Calculated properties

ordered Ta0.5Nb0.5C (space group R-3m, no. 166), under biaxial strain of +1.2% in the (0001) plane
functional: PBEsol
ε_⊥ (normal to the (0001) plane): -0.888 %

BAs (boron arsenide) (space group P63/mmc, no. 194), under biaxial strain of -3% in the (0001) plane
functional: rev-vdW-DF2
ε_⊥ (normal to the (0001) plane): -0.086 %

CaCd2As2 (space group P-3m1), +1.5% biaxial strain in the (0001) plane
functional: PBE
ε_⊥ (normal to the (0001) plane): -1.025 %

Sc2AlBiO6 (space group R3), -2% biaxial strain in the (0001) plane
functional: PBEsol
ε_⊥ (normal to the (0001) plane): 1.897 %

K3NaTe2O6 (space group P-3), -3.6% biaxial strain in the (0001) plane
functional: PBEsol
ε_⊥ (normal to the (0001) plane): 1.242 %

WVS2Te2 (space group P3m1), +3% biaxial strain in the (0001) plane
functional: PBE+D3(BJ)
ε_⊥ (normal to the (0001) plane): -1.114 %

ordered Sn0.0625Ge0.5625Si0.375 (space group P3m1, no. 156), under biaxial strain of -1.2% in the (0001) plane
functional: PBE
ε_⊥ (normal to the (0001) plane): 0.586 %

Au2AlPbO4 (space group P-6m2, no. 187), under biaxial strain of +2% in the (0001) plane
functional: PBE
ε_⊥ (normal to the (0001) plane): -1.118 %